Computed values

When monoclinic Cs₂KPmCl₆ (P2₁/c) is calculated with r2SCAN+rVV10, the principal EFG component Vzz at the Cs site is 2.65 ×10²¹ V/m², the electric field gradient asymmetry η at the cesium nucleus is 0.80, the Cs quadrupolar coupling constant CQ (absolute value) is 0.220 MHz, the frequency of the uppermost Cs NQR line is 0.044 MHz, the principal EFG component Vzz at the K site is -0.25 ×10²¹ V/m² and the electric field gradient asymmetry η at the potassium nucleus is 0.82.
We ran r2SCAN+U on Mg4Mo3O12 (Pnma) and found that its me* (DOS) is 8.9 mₑ, its effective conduction band density of states (300 K) is 6.7e+20 per cm³, its energy of the next same-spin conduction band above the lowest conduction band is 0.00 eV, its hole mass is 15 mₑ, its hole density-of-states effective mass is 15 mₑ and its valence-band effective DOS at 300 K is 1.5e+21 per cm³.
We ran r2SCAN+rVV10 on monoclinic BaPdAuBi₂ (P2₁/m) and found that its number of 5p electrons per barium atom in filled states is 6.0, its occupied Ba 5p band centre relative to EF is -13.82 eV, its number of 4d electrons per palladium atom in filled states is 9.4, its occupied Pd 4d band centre relative to EF is -3.08 eV, its number of 5d electrons per gold atom in filled states is 9.7 and its occupied Au 5d band centre relative to EF is -4.51 eV.
When Ag5Al (Pmmn) is calculated with DFT-r2SCAN, the interband imaginary permittivity ε″ at 3 eV is 5.5 and the interband imaginary permittivity ε″ at 5 eV is 3.6.
When Ca3Y3Ni4 (Amm2) is calculated with DFT-r2SCAN, the interband imaginary permittivity ε″ at 3 eV is 10 and the interband imaginary permittivity ε″ at 5 eV is 3.0.
When orthorhombic LaIrPd (Imma) is calculated with DFT-r2SCAN, the CIELAB lightness L* is 79, the a* (CIELAB colour) is 1, the b* is 4 and the chroma in the CIE L*a*b* colour space is 4.
When rhombohedral FeSn₃(PO₄)₆ (R3) is calculated with r2SCAN+U, the ⟨μ_spin(Fe)⟩ including induced moments is 8 Bohr magnetons.
We ran DFT-r2SCAN on Li5SbS (P4/mmm) and found that its mean net atomic charge of Li from Bader analysis is 0.87 e, its mean net atomic charge of Sb from Bader analysis is -2.51 e and its mean net atomic charge of S from Bader analysis is -1.83 e.